DFT results

According to PBEsol, orthorhombic ZnIn₂Te₂Se₂ (Fmm2) has a directionally averaged hole effective mass (harmonic mean) of 0.144 m_e and an alloy formation enthalpy from the I-42m parent compounds ZnIn₂Se₄ and ZnIn₂Te₄ of 10.82 meV/atom.

According to revTPSS, monoclinic Mg₂GeZnO₄ (P2/m) (remark: doubtful) has a directionally averaged hole effective mass (harmonic mean) of 1.249 m_e.

According to PBE, cubic ScF₃ (scandium fluoride) (Pm-3m) (remark: doubtful) has a directionally averaged hole effective mass (harmonic mean) of 3.442 m_e.

According to LDA, trigonal SnC₂Si₉ (P3) has a directionally averaged hole effective mass (harmonic mean) of 0.329 m_e.